Relaxed structures from a DFT study of one H2 molecule in amorphous WO3

They can include metastable forms, forms that only their symmetry keeps from distorting, and reference structures, such as a clean host or a free molecule. Many lattices were held, and may come from another functional. Learned potentials proposed many of the starting structures, and made any amorphous part.

A cell of the film with one added H2 (2 H, 81 O and 27 W atoms), relaxed in r2SCAN+rVV10:
110
Lattice="11.4241 1.3302 -2.0647 1.1292 13.9252 0.4156 -1.9872 0.5118 13.5165" pbc="T T T"
O 11.558 9.247 -1.176
O 6.89 12.132 -0.577
O 8.903 2.573 -0.385
O 5.228 6.074 0.028
O 4.26 9.66 -0.013
O 9.6 11.4 -0.033
O 8.65 14.021 0.044
O 6.993 8.883 0.158
O 1.575 10.393 0.248
W 7.563 1.798 0.308
H 8.065 5.837 0.601
W 1.727 8.452 0.72
O 4.649 12.509 0.767
O 2.794 6.939 0.994
W 5.603 9.21 1.083
O 6.548 3.107 1.236
H 8.254 5.786 1.321
W 4.391 6.036 1.508
O 3.932 4.29 1.592
O 8.264 1.357 2.009
O 4.48 1.874 2.11
O 5.16 7.778 2.134
O 5.992 10.654 2.149
O 6.729 13.351 2.216
O 2.177 9.235 2.392
W 5.306 12.447 2.483
O 0.947 11.746 2.709
O 1.684 2.344 2.809
W 5.475 3.431 2.757
O 5.758 5.243 2.824
O 4.222 13.792 3.241
O 9.948 9.665 3.263
O 3.659 11.293 3.322
W 3.12 1.669 3.403
O 3.232 6.263 3.508
W 1.99 10.72 3.564
O 6.796 2.608 3.751
W 8.32 1.303 3.878
O 10.395 6.186 4.001
O 4.167 3.16 4.121
O 10.693 13.879 4.276
O 9.496 2.505 4.433
O 6.005 12.033 4.405
O 8.133 13.736 4.545
O 0.61 6.697 4.609
O 1.038 9.41 4.633
W 2.422 5.961 5.017
O 1.504 4.349 5.129
O 2.882 1.148 5.213
O 8.541 11.143 5.3
O 1.819 11.643 5.38
W 0.179 8.152 5.637
W 7.19 12.551 5.61
O 3.84 5.209 6.026
O 2.452 7.39 6.172
W 10.122 11.555 6.168
O 0.537 2.197 6.26
O 6.338 14.109 6.276
O 9.039 15.258 6.325
W 0.322 4.031 6.68
W 3.895 1.114 6.813
O 0.078 10.065 6.95
W 1.115 11.894 7.027
O 8.888 12.854 6.995
O 6.515 11.637 7.12
O 3.255 2.884 7.221
O 1.42 13.649 7.333
O 0.246 7.503 7.424
O 10.389 10.377 7.353
O 1.472 5.13 7.641
W 9.906 14.439 7.642
W 3.965 4.565 7.778
W -0.108 1.386 7.904
O 5.651 4.434 7.899
O 5.314 1.601 7.986
O 2.35 11.247 8.104
O 4.285 13.807 8.135
O -0.569 3.184 8.197
W 1.844 7.113 8.408
O 3.558 6.267 8.467
O 2.534 8.778 8.726
O -0.198 11.806 8.684
O 1.295 1.368 8.856
O 4.855 10.59 9.032
W 6.532 11.384 9.044
O 7.263 13.138 9.045
O 9.064 15.122 9.043
O 7.748 10.208 9.089
O 10.39 12.93 9.052
O -0.064 14.256 9.543
O 3.631 3.874 9.644
O 1.185 6.709 9.913
W 3.171 10.215 9.917
W 7.194 14.777 9.977
O 6.33 2.67 10.253
O 1.428 10.362 10.624
O 3.42 11.921 10.839
O 5.687 14.509 10.82
W 4.936 3.685 10.894
O 6.431 11.766 10.946
O 3.816 9.145 11.057
O 5.521 5.225 11.3
O 8.065 13.837 11.413
O 3.088 14.57 11.904
W 0.288 10.894 12.052
O 1.295 12.427 12.22
O 4.298 2.848 12.369
O 0.037 9.006 12.358
W 6.736 12.9 12.429
W 3.137 12.953 12.381

A cell of the film with one added H2 (2 H, 81 O and 27 W atoms), relaxed in r2SCAN+rVV10:
110
Lattice="11.4241 1.3302 -2.0647 1.1292 13.9252 0.4156 -1.9872 0.5118 13.5165" pbc="T T T"
O 11.57 9.24 -1.176
O 6.898 12.113 -0.574
O 8.908 2.556 -0.386
O 5.247 6.065 0.037
O 4.287 9.65 -0.006
O 9.611 11.387 -0.032
O 8.655 14.007 0.045
O 7.02 8.873 0.177
W 7.567 1.784 0.307
O 1.59 10.387 0.25
H 1.209 13.353 0.534
W 1.74 8.447 0.722
O 4.653 12.492 0.769
O 2.808 6.933 0.994
W 5.624 9.2 1.094
O 6.555 3.097 1.236
W 4.402 6.03 1.513
O 3.94 4.284 1.595
O 8.268 1.343 2.008
O 4.482 1.866 2.106
O 5.172 7.769 2.143
O 6.002 10.648 2.16
O 6.728 13.347 2.218
O 2.184 9.227 2.396
W 5.308 12.438 2.486
O 0.954 11.74 2.708
O 1.688 2.34 2.81
W 5.48 3.42 2.756
O 5.77 5.231 2.826
O 4.219 13.784 3.236
O 9.945 9.648 3.263
O 3.663 11.283 3.328
W 3.123 1.66 3.4
O 3.24 6.256 3.511
W 1.993 10.712 3.568
O 6.8 2.593 3.749
W 8.325 1.292 3.877
O 10.402 6.174 3.999
O 4.174 3.148 4.121
O 10.698 13.868 4.276
O 9.501 2.494 4.432
O 6.005 12.031 4.409
O 8.138 13.725 4.547
O 0.615 6.688 4.612
O 1.031 9.403 4.63
W 2.428 5.954 5.019
O 1.511 4.341 5.129
O 2.889 1.136 5.21
O 8.543 11.133 5.304
O 1.822 11.632 5.382
W 0.177 8.143 5.637
W 7.193 12.544 5.613
O 3.845 5.199 6.028
O 2.46 7.382 6.173
W 10.125 11.545 6.17
O 0.544 2.184 6.261
O 6.346 14.102 6.281
O 9.043 15.249 6.324
W 0.329 4.019 6.678
W 3.897 1.104 6.813
O 0.079 10.053 6.951
W 1.118 11.884 7.03
O 8.891 12.846 6.996
O 6.517 11.628 7.122
O 3.256 2.874 7.219
O 1.425 13.637 7.336
O 0.251 7.493 7.423
O 10.393 10.369 7.357
O 1.476 5.12 7.641
W 9.908 14.432 7.643
W 3.967 4.554 7.78
W -0.104 1.376 7.906
O 5.653 4.42 7.904
O 5.311 1.589 7.992
O 2.353 11.234 8.106
O 4.283 13.797 8.132
O -0.562 3.174 8.198
W 1.847 7.102 8.409
O 3.561 6.255 8.47
O 2.538 8.765 8.729
O -0.195 11.796 8.685
O 1.297 1.358 8.86
O 4.861 10.574 9.034
W 6.537 11.371 9.045
O 7.267 13.126 9.047
O 9.062 15.115 9.04
O 7.756 10.197 9.086
O 10.389 12.923 9.054
O -0.061 14.247 9.546
O 3.628 3.859 9.643
O 1.188 6.697 9.914
W 3.177 10.203 9.919
W 7.197 14.764 9.98
O 6.333 2.656 10.255
O 1.43 10.353 10.622
O 3.428 11.908 10.841
O 5.692 14.494 10.826
W 4.936 3.671 10.891
O 6.439 11.751 10.948
O 3.817 9.134 11.062
O 5.52 5.211 11.293
O 8.072 13.824 11.414
O 3.098 14.554 11.911
W 0.291 10.887 12.047
O 1.304 12.414 12.215
O 4.302 2.835 12.37
O 0.046 9.001 12.359
W 3.145 12.937 12.385
W 6.743 12.885 12.43
H -1.696 0.533 13.236

A cell of the film with one added H2 (2 H, 81 O and 27 W atoms), relaxed in r2SCAN+rVV10:
110
Lattice="11.4241 1.3302 -2.0647 1.1292 13.9252 0.4156 -1.9872 0.5118 13.5165" pbc="T T T"
O 11.453 9.361 -1.14
O 6.903 12.093 -0.598
O 9.022 2.454 -0.397
O 4.309 9.669 -0.113
O 9.63 11.413 -0.036
O 8.645 14.009 0.039
W 7.635 1.786 0.304
O 5.147 6.981 0.253
O 7.106 8.898 0.312
O 1.589 10.426 0.255
W 1.643 8.507 0.773
O 4.65 12.491 0.752
W 5.549 8.978 1
O 6.78 3.255 1.201
O 2.663 6.978 1.169
O 4.238 4.532 1.314
W 4.359 6.286 1.694
O 4.669 1.989 1.934
O 8.253 1.309 2.022
O 5.762 10.494 2.095
O 6.866 13.048 2.159
O 2.137 9.31 2.42
O 1.838 2.335 2.527
O 5.08 7.905 2.516
W 5.359 12.305 2.455
W 5.639 3.558 2.665
O 0.855 11.781 2.779
O 5.817 5.369 2.872
W 3.277 1.724 3.183
O 9.979 9.659 3.237
O 4.442 13.838 3.155
O 3.586 11.417 3.343
O 3.249 6.168 3.495
W 1.95 10.781 3.603
O 6.844 2.669 3.73
O 4.202 3.311 3.884
O 10.412 6.155 4.006
O 10.678 13.85 4.3
W 9.441 15.193 4.312
O 6.008 11.95 4.409
O 9.492 2.468 4.459
O 0.636 6.673 4.591
O 8.103 13.726 4.554
O 1.088 9.399 4.682
O 3.009 1.309 5.034
W 2.421 5.905 5.023
O 1.511 4.312 5.155
O 8.554 11.121 5.283
O 1.794 11.654 5.425
W 0.204 8.128 5.632
W 7.174 12.505 5.615
O 3.85 5.192 6.029
O 2.449 7.331 6.178
W 10.116 11.521 6.178
O 0.558 2.161 6.317
O 6.308 14.039 6.284
O 9.02 15.226 6.335
W 3.858 1.152 6.702
W 0.315 3.994 6.729
O 0.086 10.04 6.978
O 8.879 12.817 7.003
O 6.532 11.571 7.12
W 1.106 11.868 7.083
O 3.237 2.9 7.196
O 0.248 7.479 7.42
O 10.369 10.334 7.359
O 1.391 13.624 7.396
O 1.469 5.105 7.663
W 9.876 14.404 7.663
W 3.971 4.556 7.79
O 5.26 1.577 7.942
O 5.657 4.418 7.907
W -0.133 1.355 7.953
O 4.117 13.886 7.954
O 2.362 11.227 8.136
O -0.602 3.166 8.219
W 1.841 7.098 8.411
O 3.561 6.252 8.476
O 2.538 8.754 8.72
O -0.205 11.776 8.705
O 1.249 1.356 8.934
O 4.869 10.529 9.029
O 7.211 13.109 9.017
O 9.014 15.086 9.045
O 7.775 10.164 9.1
W 6.542 11.325 9.057
O 10.398 12.899 9.06
O 3.612 3.844 9.63
O -0.099 14.23 9.582
O 1.18 6.7 9.918
W 3.185 10.184 9.936
W 7.113 14.747 9.93
O 6.266 2.639 10.234
O 1.425 10.295 10.628
O 3.426 11.867 10.842
O 5.62 14.47 10.787
W 4.912 3.676 10.894
O 6.453 11.728 10.941
O 3.832 9.101 11.065
O 5.565 5.202 11.254
O 8.021 13.84 11.378
H 2.917 5.558 11.903
O 3.097 14.53 11.926
H 2.55 4.936 12.095
W 0.307 10.862 12.053
O 1.295 12.408 12.179
O 4.345 2.845 12.406
O 0.016 8.984 12.424
W 3.139 12.912 12.401
W 6.742 12.889 12.426

A cell of the film with one added H2 (2 H, 81 O and 27 W atoms), relaxed in r2SCAN+rVV10:
110
Lattice="11.4241 1.3302 -2.0647 1.1292 13.9252 0.4156 -1.9872 0.5118 13.5165" pbc="T T T"
O 11.55 9.25 -1.194
O 6.888 12.13 -0.581
O 8.902 2.566 -0.388
O 5.23 6.081 0.027
O 4.266 9.681 -0.028
O 9.599 11.402 -0.035
O 8.643 14.022 0.041
O 6.997 8.891 0.159
O 1.573 10.397 0.243
W 7.558 1.798 0.305
H 1.226 4.239 0.499
W 1.72 8.457 0.714
O 4.647 12.518 0.763
O 2.791 6.947 0.99
W 5.601 9.222 1.074
O 6.552 3.117 1.232
W 4.386 6.044 1.504
O 3.931 4.296 1.589
O 8.258 1.358 2.006
O 4.485 1.88 2.107
O 5.151 7.792 2.125
O 5.988 10.664 2.144
O 6.726 13.359 2.214
O 2.167 9.24 2.386
W 5.303 12.456 2.48
O 0.943 11.754 2.705
O 1.689 2.359 2.798
W 5.479 3.44 2.753
O 5.76 5.252 2.817
O 4.219 13.802 3.235
O 9.95 9.67 3.263
O 3.655 11.299 3.315
W 3.121 1.679 3.396
O 3.235 6.269 3.507
W 1.986 10.726 3.558
O 6.796 2.615 3.748
W 8.32 1.307 3.875
O 10.399 6.191 4.003
O 4.168 3.169 4.116
O 10.691 13.883 4.272
O 9.496 2.509 4.428
O 6.001 12.04 4.402
O 8.131 13.741 4.543
O 0.612 6.702 4.609
O 1.038 9.416 4.631
W 2.424 5.966 5.015
O 1.506 4.354 5.128
O 2.883 1.157 5.205
O 8.54 11.149 5.295
O 1.816 11.649 5.376
W 0.182 8.157 5.637
W 7.188 12.556 5.606
O 7.91 1.336 5.907
O 3.842 5.214 6.025
O 2.455 7.393 6.172
W 10.121 11.559 6.164
O 0.538 2.199 6.259
O 6.337 14.114 6.273
W 0.325 4.034 6.681
W 3.893 1.119 6.807
O 0.078 10.068 6.948
W 1.115 11.897 7.024
O 8.888 12.858 6.992
O 6.515 11.641 7.116
O 3.253 2.888 7.218
O 10.387 10.38 7.348
O 1.419 13.652 7.331
O 0.248 7.506 7.422
O 1.476 5.132 7.642
W 9.906 14.443 7.64
W 3.962 4.569 7.777
W -0.108 1.389 7.903
O 5.649 4.435 7.9
O 5.311 1.602 7.984
O 2.351 11.25 8.099
O 4.28 13.812 8.126
O -0.567 3.187 8.197
W 1.845 7.117 8.408
O 3.558 6.271 8.469
O 2.535 8.781 8.725
O -0.198 11.809 8.679
O 1.295 1.369 8.856
O 4.856 10.592 9.028
W 6.534 11.387 9.04
O 10.392 12.933 9.048
O 7.265 13.139 9.043
O 9.062 15.124 9.041
O 7.751 10.211 9.084
O -0.064 14.258 9.542
O 3.625 3.875 9.641
O 1.184 6.714 9.912
W 3.173 10.221 9.913
W 7.191 14.779 9.975
O 6.327 2.67 10.251
O 1.429 10.367 10.619
O 3.419 11.928 10.833
O 5.684 14.508 10.817
W 4.931 3.686 10.89
O 6.432 11.766 10.943
O 3.817 9.152 11.055
O 5.518 5.224 11.294
O 8.063 13.84 11.411
O 3.092 14.575 11.902
W 0.292 10.9 12.048
O 1.293 12.438 12.213
O 4.294 2.85 12.368
O 0.043 9.011 12.354
W 6.734 12.9 12.426
W 3.136 12.957 12.378
H -1.014 5.161 13.449

A cell of the film with one added H2 (2 H, 81 O and 27 W atoms), relaxed in r2SCAN+rVV10:
110
Lattice="11.4241 1.3302 -2.0647 1.1292 13.9252 0.4156 -1.9872 0.5118 13.5165" pbc="T T T"
O 11.578 9.24 -1.206
O 6.903 12.123 -0.61
O 8.9 2.579 -0.42
O 9.617 11.404 -0.069
O 5.252 6.047 0.004
O 4.291 9.654 -0.046
O 8.653 14.022 0.004
O 7.022 8.869 0.129
O 1.59 10.391 0.214
W 7.561 1.799 0.268
W 1.745 8.452 0.686
O 4.66 12.492 0.736
O 2.819 6.943 0.952
W 5.63 9.199 1.051
O 6.546 3.105 1.201
W 4.403 6.028 1.477
O 3.931 4.284 1.568
O 8.265 1.352 1.968
H 0.887 4.703 2.008
H 0.463 5.316 2.009
O 4.482 1.864 2.073
O 5.178 7.769 2.1
O 6.015 10.646 2.117
O 6.739 13.346 2.184
O 2.194 9.231 2.359
W 5.322 12.433 2.45
W 5.476 3.421 2.727
O 0.983 11.755 2.668
O 1.687 2.323 2.771
O 5.766 5.231 2.796
O 9.947 9.661 3.228
O 4.229 13.776 3.203
O 3.683 11.275 3.299
W 3.124 1.65 3.365
O 3.247 6.273 3.476
W 2.007 10.717 3.531
O 6.797 2.594 3.714
W 8.328 1.294 3.836
O 10.395 6.174 3.945
O 4.17 3.14 4.091
O 10.705 13.874 4.233
O 9.502 2.498 4.39
O 6.018 12.025 4.373
O 8.146 13.725 4.511
O 0.615 6.699 4.577
O 1.024 9.416 4.586
W 2.427 5.964 4.977
O 1.513 4.349 5.082
O 2.886 1.127 5.175
O 8.551 11.132 5.275
O 1.834 11.636 5.347
W 0.18 8.156 5.601
W 7.2 12.545 5.579
O 3.844 5.206 5.986
O 2.46 7.39 6.137
W 10.132 11.55 6.138
O 0.544 2.191 6.214
O 6.348 14.103 6.239
O 9.046 15.253 6.284
W 0.326 4.026 6.627
W 3.9 1.106 6.774
O 0.085 10.06 6.916
W 1.124 11.89 6.992
O 8.897 12.85 6.962
O 6.519 11.633 7.087
O 3.258 2.877 7.172
O 10.407 10.377 7.326
O 1.43 13.644 7.295
O 0.25 7.502 7.386
O 1.47 5.127 7.593
W 9.912 14.44 7.605
W 3.967 4.557 7.735
W -0.103 1.385 7.861
O 5.317 1.597 7.947
O 5.653 4.428 7.86
O -0.566 3.182 8.148
O 2.356 11.24 8.071
O 4.292 13.801 8.1
O 3.557 6.254 8.432
W 1.844 7.103 8.37
O -0.191 11.804 8.646
O 2.536 8.768 8.692
O 1.299 1.371 8.814
O 4.862 10.579 9.001
W 6.537 11.379 9.011
O 10.391 12.932 9.018
O 7.267 13.135 9.009
O 9.066 15.124 9.002
O 7.758 10.206 9.052
O -0.059 14.255 9.503
O 3.618 3.859 9.597
O 1.187 6.697 9.875
W 3.176 10.204 9.882
W 7.197 14.775 9.939
O 6.325 2.668 10.215
O 1.432 10.361 10.588
W 4.923 3.678 10.848
O 3.429 11.908 10.809
O 5.691 14.505 10.784
O 6.442 11.763 10.912
O 3.814 9.129 11.021
O 5.499 5.223 11.242
O 8.072 13.838 11.374
O 3.099 14.555 11.872
W 0.291 10.894 12.012
O 1.303 12.422 12.185
O 4.294 2.846 12.332
O 0.046 9.007 12.322
W 3.148 12.938 12.351
W 6.747 12.898 12.394

A cell of the film with one added H2 (2 H, 81 O and 27 W atoms), relaxed in r2SCAN+rVV10:
110
Lattice="13.3709 -1.4436 -0.6375 -1.4466 11.2492 -0.8458 -0.6031 -0.8131 14.2125" pbc="T T T"
O 10.464 9.123 -0.848
W 4.993 8.319 -0.67
O 6.471 4.563 -0.597
O 1.643 6.706 -0.637
O 10.891 0.502 -0.506
O 12.219 4.428 -0.327
O -0.305 8.336 -0.343
W 1.421 8.786 -0.105
O 5.718 6.99 0.08
O 3.323 8.448 0.145
O 5.828 9.742 0.193
O 1.919 1.935 0.274
W 7.022 0.319 0.439
O 1.354 10.528 0.427
O 4.399 2.775 0.68
W 3.558 1.145 1.06
O 5.266 0.45 1.317
O 7.943 1.111 1.614
O 1.305 8.281 1.871
O 6.191 7.389 2.711
O 3.062 1.445 2.772
O 3.393 9.748 3.083
W 1.785 9.248 3.328
O 2.231 -0.482 4.342
O 3.172 3.347 4.423
W 6.136 7.067 4.372
O 4.424 5.948 4.481
O 6.883 5.353 4.595
W 2.524 1.428 4.719
H 11.803 7.744 4.681
O 1.679 8.282 4.84
O 7.693 7.843 5.027
O 5.065 8.539 5.124
O 0.964 1.858 5.248
H -1.578 9.932 5.349
W 3.634 4.676 5.512
O 2.062 5.77 5.514
O 7.955 3.148 5.944
O -0.416 6.835 5.908
O 3.517 1.216 6.103
O 5.246 4.13 6.218
W 7.165 4.586 6.345
W 1.168 7.144 6.427
O 8.516 5.872 6.531
O 5.917 6.725 6.706
W 8.104 7.732 6.939
O 3.259 7.67 6.994
W 4.917 8.325 6.962
O 9.63 8.459 7.087
O 2.833 4.185 7.174
O 6.843 9.032 7.216
O 0.803 8.837 7.307
O 4.548 10.042 7.653
O 1.204 6.065 7.997
O 8.15 0.692 8.346
O 11.816 4.211 8.275
O 7.169 4.516 8.261
O 0.502 3.441 8.523
W -0.032 9.845 8.621
W 1.854 4.442 8.743
O 7.783 7.031 8.742
O 5.125 7.834 8.96
O 0.173 -0.327 9.052
O 5.285 1.237 9.137
O -1.156 8.353 9.098
O 2.751 0.09 9.194
W 11.448 5.476 9.346
O 3.013 2.911 9.397
O 3.422 5.677 9.431
W 7.019 0.118 9.467
O 9.66 5.406 9.453
W 7.561 5.54 9.814
W 3.734 1.38 10.018
O 5.825 5.653 10.293
W 4.338 6.95 10.264
O 0.598 9.86 10.346
O 2.929 8.22 10.369
O 7.903 -0.951 10.582
O 1.428 4.823 10.678
O 7.219 1.493 10.83
O 7.916 3.977 10.804
O 11.044 7.277 10.938
O 8.711 9.004 10.989
O 4.425 -0.223 11.134
W 2.295 9.729 11.347
O 9.674 0.813 11.372
O 8.021 6.551 11.368
O 2.176 1.413 11.496
O 4.633 2.335 11.502
O 10.336 3.331 11.513
O -1.079 6.33 11.538
W 8.646 2.447 11.576
O 5.221 7.602 11.848
W 9.576 7.494 11.887
O 3.257 6.163 12.133
O -0.503 0.786 12.278
W 9.328 -0.705 12.364
W 1.934 4.885 12.423
O 1.17 8.406 12.394
O 3.676 9.474 12.505
W 11.256 4.616 12.559
W 0.901 1.633 12.745
O 0.521 3.403 12.718
O 9.865 5.692 12.897
O 8.271 2.472 13.229
O 3.095 3.692 13.162
O 7.716 -0.822 13.268
W 4.75 2.523 13.313
O 3.073 -0.266 13.434
O 5.785 0.988 13.606

A cell of the film with one added H2 (2 H, 81 O and 27 W atoms), relaxed in r2SCAN+rVV10:
110
Lattice="13.3709 -1.4436 -0.6375 -1.4466 11.2492 -0.8458 -0.6031 -0.8131 14.2125" pbc="T T T"
O 10.453 9.105 -0.858
W 4.974 8.305 -0.679
O 6.449 4.549 -0.603
O 10.873 0.481 -0.507
O -0.323 8.318 -0.356
O 12.203 4.408 -0.343
W 1.402 8.771 -0.117
O 5.699 6.976 0.072
O 3.303 8.432 0.133
O 5.806 9.727 0.187
O 1.898 1.922 0.258
W 7 0.305 0.433
O 1.332 10.513 0.415
O 4.377 2.76 0.67
W 3.534 1.131 1.048
O 5.242 0.436 1.308
O 7.918 1.097 1.611
O 1.289 8.266 1.86
O 6.181 7.381 2.702
O 3.037 1.432 2.76
O 3.387 9.73 3.06
W 1.779 9.233 3.314
O 2.228 -0.497 4.338
O 3.163 3.334 4.409
W 6.124 7.057 4.363
O 4.412 5.938 4.47
O 6.872 5.343 4.584
W 2.531 1.411 4.715
H 11.744 7.796 4.687
O 1.68 8.267 4.827
H 11.703 8.537 4.76
O 7.681 7.833 5.019
O 5.052 8.528 5.115
O 0.982 1.834 5.283
W 3.623 4.664 5.498
O 2.049 5.755 5.499
O 7.945 3.137 5.93
O -0.426 6.825 5.885
O 3.553 1.197 6.077
O 5.235 4.117 6.205
W 7.154 4.574 6.333
W 1.156 7.131 6.411
O 8.503 5.861 6.522
O 5.903 6.713 6.696
W 8.09 7.721 6.932
O 3.246 7.656 6.984
W 4.903 8.313 6.952
O 9.615 8.448 7.087
O 2.822 4.173 7.161
O 6.829 9.02 7.208
O 0.785 8.823 7.292
O 4.533 10.028 7.646
O 1.188 6.05 7.981
O 7.154 4.502 8.249
O 8.137 0.678 8.343
O 11.799 4.198 8.258
O 0.489 3.426 8.507
W -0.046 9.831 8.607
W 1.839 4.428 8.728
O 7.766 7.017 8.733
O 0.158 -0.341 9.042
O 5.11 7.821 8.95
O 5.272 1.223 9.129
O -1.171 8.34 9.086
O 2.737 0.075 9.181
W 11.432 5.463 9.332
O 3 2.897 9.383
O 9.644 5.391 9.439
O 3.406 5.665 9.419
W 7.004 0.103 9.462
W 7.545 5.524 9.803
W 3.718 1.366 10.007
O 5.809 5.638 10.281
W 4.323 6.935 10.254
O 0.584 9.845 10.333
O 2.914 8.207 10.359
O 7.887 -0.967 10.577
O 1.413 4.809 10.662
O 7.201 1.475 10.829
O 7.898 3.96 10.791
O 11.027 7.262 10.925
O 8.692 8.987 10.983
O 4.41 -0.237 11.124
W 2.278 9.715 11.336
O 9.657 0.798 11.373
O 8.006 6.534 11.358
O 2.158 1.398 11.48
O 4.614 2.321 11.493
O 10.319 3.314 11.497
O -1.096 6.315 11.523
W 8.628 2.433 11.569
O 5.204 7.587 11.84
W 9.561 7.477 11.877
O 3.24 6.147 12.121
O -0.523 0.772 12.261
W 9.309 -0.722 12.362
W 1.916 4.871 12.409
O 1.152 8.392 12.382
W 11.24 4.598 12.545
O 3.657 9.459 12.497
W 0.882 1.619 12.729
O 0.501 3.388 12.701
O 9.849 5.674 12.884
O 8.255 2.466 13.222
O 3.073 3.676 13.151
O 7.696 -0.835 13.265
W 4.73 2.508 13.305
O 3.054 -0.28 13.422
O 5.765 0.974 13.599
O 1.021 5.878 13.561

A cell of the film with one added H2 (2 H, 81 O and 27 W atoms), relaxed in r2SCAN+rVV10:
110
Lattice="13.3709 -1.4436 -0.6375 -1.4466 11.2492 -0.8458 -0.6031 -0.8131 14.2125" pbc="T T T"
O 10.468 9.133 -0.858
W 5.005 8.332 -0.683
O 6.479 4.575 -0.603
O 1.656 6.719 -0.646
O 10.904 0.513 -0.518
O -0.293 8.345 -0.353
O 12.231 4.436 -0.34
W 1.433 8.797 -0.117
O 5.731 7.002 0.065
O 3.336 8.46 0.132
O 5.84 9.753 0.182
O 1.928 1.947 0.257
W 7.031 0.331 0.43
O 1.364 10.54 0.414
O 4.407 2.787 0.67
W 3.565 1.156 1.046
O 5.274 0.462 1.306
O 7.952 1.121 1.607
O 1.322 8.298 1.861
O 6.189 7.399 2.695
O 3.061 1.459 2.756
O 3.411 9.77 3.07
W 1.804 9.267 3.316
H 5.714 2.653 3.425
H 6.156 2.175 3.789
O 2.245 -0.468 4.339
O 3.167 3.372 4.4
W 6.137 7.078 4.357
O 4.421 5.966 4.468
O 6.879 5.363 4.58
W 2.546 1.445 4.706
O 1.697 8.299 4.828
O 7.696 7.852 5.009
O 5.07 8.553 5.112
O 0.995 1.874 5.261
W 3.63 4.693 5.496
O 2.059 5.786 5.499
O 7.941 3.151 5.927
O -0.411 6.863 5.894
O 3.563 1.239 6.073
O 5.24 4.146 6.206
W 7.16 4.594 6.33
W 1.173 7.163 6.414
O 8.514 5.878 6.512
O 5.919 6.737 6.692
W 8.11 7.739 6.92
W 4.924 8.339 6.949
O 3.265 7.687 6.983
O 9.639 8.46 7.065
O 2.828 4.199 7.158
O 6.852 9.041 7.199
O 0.804 8.86 7.29
O 4.557 10.056 7.641
O 1.207 6.082 7.984
O 7.174 4.525 8.246
O 8.159 0.705 8.335
O 11.829 4.224 8.264
O 0.506 3.457 8.521
W -0.02 9.862 8.612
W 1.858 4.46 8.73
O 7.792 7.039 8.725
O 5.135 7.848 8.947
O 0.178 -0.32 9.044
O 5.295 1.253 9.125
O -1.139 8.365 9.094
O 2.759 0.107 9.184
W 11.461 5.489 9.335
O 3.023 2.928 9.384
O 9.672 5.42 9.437
O 3.43 5.691 9.416
W 7.028 0.132 9.457
W 7.572 5.55 9.797
W 3.744 1.398 10.007
O 5.836 5.665 10.277
W 4.349 6.961 10.251
O 0.611 9.875 10.339
O 2.94 8.234 10.357
O 7.913 -0.939 10.57
O 1.439 4.841 10.667
O 7.228 1.504 10.822
O 7.928 3.987 10.785
O 11.053 7.289 10.93
O 8.718 9.013 10.979
O 4.439 -0.209 11.12
W 2.309 9.744 11.333
O 9.684 0.824 11.362
O 8.031 6.559 11.354
O 2.187 1.428 11.483
O 4.643 2.349 11.492
O 10.347 3.343 11.499
O -1.068 6.341 11.527
W 8.657 2.458 11.564
O 5.232 7.614 11.835
W 9.584 7.503 11.877
O 3.269 6.175 12.12
O -0.495 0.801 12.26
W 9.338 -0.695 12.355
W 1.945 4.899 12.411
O 1.183 8.419 12.383
W 11.267 4.627 12.548
O 3.689 9.487 12.493
W 0.909 1.647 12.73
O 0.53 3.417 12.704
O 9.876 5.702 12.887
O 8.283 2.489 13.217
O 3.104 3.704 13.15
O 7.727 -0.808 13.259
W 4.76 2.534 13.304
O 3.087 -0.252 13.42
O 5.797 1.001 13.597
